ScHfSb (P4/nmm) by r²SCAN → ρ_ab (phonon-limited, 300 K) 34.12 micro-ohm cm, c-axis resistivity due to electron-phonon scattering at 300 K 113.0 micro-ohm cm, electron-phonon coupling strength λ 0.416, electronic MFP λ_e (T = 300 K) 4.023 nm
BaMgPd2Zn (I-4m2) by r²SCAN → ρ_ab (phonon-limited, 300 K) 11.48 micro-ohm cm, c-axis resistivity due to electron-phonon scattering at 300 K 27.02 micro-ohm cm, electron-phonon coupling strength λ 0.204, electronic MFP λ_e (T = 300 K) 16.25 nm
RhPtHf4 (P4/mmm) by r²SCAN → ρ_ab (phonon-limited, 300 K) 22.83 micro-ohm cm, c-axis resistivity due to electron-phonon scattering at 300 K 32.10 micro-ohm cm, electron-phonon coupling strength λ 0.493, electronic MFP λ_e (T = 300 K) 4.838 nm
V2PdAgS4 (P-3m1) by GGA-PBEsol (remark: doubtful) → ρ_ab (phonon-limited, 300 K) 50.98 micro-ohm cm, c-axis resistivity due to electron-phonon scattering at 300 K 553.0 micro-ohm cm, electron-phonon coupling strength λ 0.238, electronic MFP λ_e (T = 300 K) 4.808 nm
GaPdPt2 (P4/mmm) by r²SCAN → ρ_ab (phonon-limited, 300 K) 4.545 micro-ohm cm, c-axis resistivity due to electron-phonon scattering at 300 K 6.969 micro-ohm cm, electron-phonon coupling strength λ 0.196, electronic MFP λ_e (T = 300 K) 17.88 nm
InAgTi4N2 (P-6m2) by r²SCAN → ρ_ab (phonon-limited, 300 K) 44.17 micro-ohm cm, c-axis resistivity due to electron-phonon scattering at 300 K 66.08 micro-ohm cm, electron-phonon coupling strength λ 0.630, electronic MFP λ_e (T = 300 K) 5.486 nm
Al4N3P (P3m1) by GGA-PBEsol (remark: doubtful) → ρ_ab (phonon-limited, 300 K) 43.42 micro-ohm cm, c-axis resistivity due to electron-phonon scattering at 300 K 67.99 micro-ohm cm, electron-phonon coupling strength λ 0.161, electronic MFP λ_e (T = 300 K) 23.43 nm
PdAuSrSi2 (I-4m2) by r²SCAN → ρ_ab (phonon-limited, 300 K) 25.50 micro-ohm cm, c-axis resistivity due to electron-phonon scattering at 300 K 15.36 micro-ohm cm, electron-phonon coupling strength λ 0.505, electronic MFP λ_e (T = 300 K) 6.611 nm
Sn2Al3PtCa3 (P-62m) by r²SCAN → ρ_ab (phonon-limited, 300 K) 25.77 micro-ohm cm, c-axis resistivity due to electron-phonon scattering at 300 K 31.10 micro-ohm cm, electron-phonon coupling strength λ 0.260, electronic MFP λ_e (T = 300 K) 11.32 nm
LuSc2InN (P4/mmm) by r²SCAN → ρ_ab (phonon-limited, 300 K) 22.86 micro-ohm cm, c-axis resistivity due to electron-phonon scattering at 300 K 22.76 micro-ohm cm, electron-phonon coupling strength λ 0.187, electronic MFP λ_e (T = 300 K) 9.435 nm
PtRu (P-6m2) by r²SCAN → ρ_ab (phonon-limited, 300 K) 23.70 micro-ohm cm, c-axis resistivity due to electron-phonon scattering at 300 K 21.30 micro-ohm cm, electron-phonon coupling strength λ 0.776, electronic MFP λ_e (T = 300 K) 2.720 nm
ZnPtSr2 (R3m) by r²SCAN → ρ_ab (phonon-limited, 300 K) 13.83 micro-ohm cm, c-axis resistivity due to electron-phonon scattering at 300 K 18.05 micro-ohm cm, electron-phonon coupling strength λ 0.199, electronic MFP λ_e (T = 300 K) 14.77 nm